Computed values

| formula | system | theory | remark | total ionisation cross section σ_ion for 70 eV electrons [Å²] | total ionisation cross section σ_ion for 100 eV electrons [Å²] | total ionisation cross section σ_ion for 200 eV electrons [Å²] | total ionisation cross section σ_ion for 500 eV electrons [Å²] | total ionisation cross section σ_ion for 1000 eV electrons [Å²] |
|---|---|---|---|---|---|---|---|---|
| gaseous SiCl2(SMe) | name: dichloro(methanethiolato)silicon | binary-encounter-Bethe (BEB) theory on Hartree-Fock orbitals with an ωB97M-V threshold | not checked against measurements | 15.3 | 14.5 | 11.1 | 6.31 | 3.77 |
| gaseous AlCl(AsH3) | name: (arsine)chloroaluminium | binary-encounter-Bethe (BEB) theory on Hartree-Fock orbitals with an ωB97M-V threshold | not checked against measurements | 11.9 | 10.9 | 7.97 | 4.38 | 2.58 |
| gaseous Mg(OH)(OiPr) | name: hydroxo(isopropoxo)magnesium | binary-encounter-Bethe (BEB) theory on Hartree-Fock orbitals with an ωB97M-V threshold | not checked against measurements | 14.2 | 14.0 | 11.3 | 6.72 | 4.09 |
| gaseous SnCl2(NEtMe) | name: dichloro(ethylmethylamido)tin | binary-encounter-Bethe (BEB) theory on Hartree-Fock orbitals with an ωB97M-V threshold | not checked against measurements | 19.9 | 19.1 | 14.8 | 8.53 | 5.12 |
| gaseous FeBr(CO)4 | name: bromotetracarbonyliron | binary-encounter-Bethe (BEB) theory on Hartree-Fock orbitals with an ωB97M-V threshold | not checked against measurements; Hartree-Fock's electronic state may differ from DFT's | 15.6 | 16.0 | 13.8 | 8.69 | 5.45 |
| gaseous SiCl2(NH2) | name: amidodichlorosilicon | binary-encounter-Bethe (BEB) theory on Hartree-Fock orbitals with an ωB97M-V threshold | not checked against measurements | 11.5 | 11.0 | 8.55 | 4.92 | 2.95 |
| gaseous WSCl3 | name: trichlorosulfidotungsten | binary-encounter-Bethe (BEB) theory on Hartree-Fock orbitals with an ωB97M-V threshold | not checked against measurements; Hartree-Fock's electronic state may differ from DFT's | 16.2 | 15.6 | 12.2 | 7.03 | 4.23 |
| gaseous Sn(O)Me2 | name: dimethyloxotin | binary-encounter-Bethe (BEB) theory on Hartree-Fock orbitals with an ωB97M-V threshold | not checked against measurements | 11.9 | 11.5 | 9.02 | 5.25 | 3.17 |
| gaseous SiMe(vinyl) | name: methyl(vinyl)silicon | binary-encounter-Bethe (BEB) theory on Hartree-Fock orbitals with an ωB97M-V threshold | not checked against measurements | 11.6 | 11.0 | 8.38 | 4.76 | 2.85 |
| gaseous In(OMe)2 | name: dimethoxoindium | binary-encounter-Bethe (BEB) theory on Hartree-Fock orbitals with an ωB97M-V threshold | not checked against measurements | 12.4 | 12.5 | 10.5 | 6.49 | 4.03 |
| gaseous SnH(OH)2 | name: hydridodihydroxotin | binary-encounter-Bethe (BEB) theory on Hartree-Fock orbitals with an ωB97M-V threshold | not checked against measurements | 7.41 | 7.32 | 5.95 | 3.57 | 2.18 |
| gaseous ZrFCl2 | name: dichlorofluorozirconium | binary-encounter-Bethe (BEB) theory on Hartree-Fock orbitals with an ωB97M-V threshold | not checked against measurements; Hartree-Fock's electronic state may differ from DFT's | 10.8 | 10.6 | 8.53 | 5.08 | 3.10 |
| gaseous TeCl(NHMe) | name: chloro(methylamido)tellurium | binary-encounter-Bethe (BEB) theory on Hartree-Fock orbitals with an ωB97M-V threshold | not checked against measurements | 13.0 | 12.4 | 9.48 | 5.41 | 3.24 |
| gaseous VH4 | name: vanadium tetrahydride | binary-encounter-Bethe (BEB) theory on Hartree-Fock orbitals with an ωB97M-V threshold | not checked against measurements; Hartree-Fock's electronic state may differ from DFT's | 5.46 | 5.26 | 4.18 | 2.49 | 1.52 |
| gaseous Mo(NtBu)2F2 | name: bis(tert-butylimido)difluoromolybdenum | binary-encounter-Bethe (BEB) theory on Hartree-Fock orbitals with an ωB97M-V threshold | not checked against measurements; Hartree-Fock's electronic state may differ from DFT's | 28.5 | 28.5 | 23.6 | 14.3 | 8.77 |
| gaseous MoCl4(NEtMe) | name: tetrachloro(ethylmethylamido)molybdenum | binary-encounter-Bethe (BEB) theory on Hartree-Fock orbitals with an ωB97M-V threshold | not checked against measurements; its ionization threshold is unsure; Hartree-Fock's electronic state may differ from DFT's | 25.7 | 25.0 | 19.8 | 11.6 | 6.99 |
| gaseous RuF2(CO) | name: carbonyldifluororuthenium | binary-encounter-Bethe (BEB) theory on Hartree-Fock orbitals with an ωB97M-V threshold | not checked against measurements; Hartree-Fock's electronic state may differ from DFT's | 8.14 | 8.63 | 7.80 | 5.09 | 3.23 |
| gaseous Sn(acac)2 | name: bis(acetylacetonato)tin | binary-encounter-Bethe (BEB) theory on Hartree-Fock orbitals with an ωB97M-V threshold | not checked against measurements | 30.5 | 30.3 | 24.7 | 14.8 | 9.03 |
| gaseous SnH(vinyl) | name: hydrido(vinyl)tin | binary-encounter-Bethe (BEB) theory on Hartree-Fock orbitals with an ωB97M-V threshold | not checked against measurements | 9.85 | 9.14 | 6.79 | 3.79 | 2.25 |
| gaseous Se(SiH3) | name: (silyl)selenium | binary-encounter-Bethe (BEB) theory on Hartree-Fock orbitals with an ωB97M-V threshold | not checked against measurements | 8.43 | 7.76 | 5.68 | 3.12 | 1.84 |
| gaseous WCl5(OMe2) | name: pentachloro(dimethyl ether)tungsten | binary-encounter-Bethe (BEB) theory on Hartree-Fock orbitals with an ωB97M-V threshold | not checked against measurements; its ionization threshold is unsure; Hartree-Fock's electronic state may differ from DFT's | 25.7 | 25.1 | 19.9 | 11.7 | 7.06 |
| gaseous VCl3(SMe) | name: trichloro(methanethiolato)vanadium | binary-encounter-Bethe (BEB) theory on Hartree-Fock orbitals with an ωB97M-V threshold | not checked against measurements; Hartree-Fock's electronic state may differ from DFT's | 17.9 | 17.4 | 13.7 | 8.04 | 4.87 |
| gaseous B(SH) | name: (sulfanyl)boron | binary-encounter-Bethe (BEB) theory on Hartree-Fock orbitals with an ωB97M-V threshold | not checked against measurements | 6.02 | 5.61 | 4.18 | 2.34 | 1.39 |
| gaseous CoCl2(AsH3) | name: (arsine)dichlorocobalt | binary-encounter-Bethe (BEB) theory on Hartree-Fock orbitals with an ωB97M-V threshold | not checked against measurements; Hartree-Fock's electronic state may differ from DFT's | 13.8 | 13.3 | 10.5 | 6.25 | 3.83 |